Calculated properties

compound, case, functional, remark, result
"bare cubic TaN(100), distorted", "surface Ta atom (bonded to 5 N, and to S of the adsorbate; 0.7 Å below the adsorbate-free surface's top heavy atom) beside intact adsorbed H2S, coverage 0.65 per nm²", PBEsol ΔSCF on r2SCAN+rVV10 geometries, "its lab check passed, but had no case like this; the thin slab distorts; the surface is metastable, as it has a lower form; the slab is probably too thin, so it may be 0.4 eV off; at best metastable, as a reacted form is lower", core-level Ta 4f7/2 binding-energy shift (relative to the substrate's own line) -0.16 eV
bare monoclinic HfO2(001), "Ta atom (bonded to 5 Cl, and to O of the surface) of intact adsorbed TaCl5, coverage 0.95 per nm²", r2SCAN ΔSCF on r2SCAN+rVV10 geometries, "not checked against measurements; the surface is metastable, as it has a lower form; at best metastable, as a reacted form is lower; less sure for a transition metal in a compound", core-level Ta 4f7/2 binding-energy shift (relative to Ta bonded to 5 Cl in gaseous TaCl5) -1.33 eV; initial-state part of the Ta 4f7/2 shift (relative to Ta bonded to 5 Cl in gaseous TaCl5) 0.09 eV; final-state (screening) part of the Ta 4f7/2 shift (relative to Ta bonded to 5 Cl in gaseous TaCl5) -1.42 eV